First-principles data

organosilicate glass (SiCOH) with two methyl groups to three Si (modelled as Si27C18O45H54) (over 5 cells of 144 atoms) was studied in PBE0-D3(BJ) on r2SCAN+rVV10 geometries (remark: the glass is a bond-switching model), where its computed median electronic gap at k = 0 including band tails equals 7.88 eV.
TiSi2O6 in the amorphous state (5 cells, 108 atoms per cell) was studied in rev-vdW-DF2 on r2SCAN+rVV10 geometries (remark: a learned potential made the glass), where its computed median electronic gap at k = 0 including band tails equals 3.31 eV.
Within PBE0-D3(BJ) on r2SCAN+rVV10 geometries, amorphous MgSiO3 (over 5 cells of 110 atoms) (remark: a learned potential made the glass) is found to have a computed median electronic gap at k = 0 including band tails of 6.20 eV.